HfZrN2 in P4/mmm, B substituting for N (next to 2 Hf and 4 Zr), 1 in 16 | r2SCAN+rVV10 | density of states within about 0.4 eV of the Fermi level 0.296 states/eV per atom
Cd₂YZn₅O₈ in P1, distant dopant pair | SevenNet-0+D3(BJ) (machine-learned potential) | interaction energy of the pair (negative for attraction) 0.901 eV